HSE06 hybrid DFT run on (100) tetragonal Na₅HCl₄ surface (space group I4/mmm), 5.9 Å film finished: ionization potential (IP) = 5.34 eV
DFT (PBEsol) run on (101) tetragonal MgMn₂Rh₃ surface (space group P4/mmm), 11.4 Å film finished: net magnetic moment μ = 1.31 Bohr magnetons per atom
DFT (PBEsol) run on (100) monoclinic LaY₄As₅ surface (space group C2/m), 11.9 Å film finished: surface formation energy = 1.71 J/m2
HSE06 hybrid DFT run on Sc2AlN (space group P63/mmc), Zn substituting for Al, 1 in 8 finished: density of states N(E) averaged over approximately E_F ± 0.4 eV = 0.419 states/eV per atom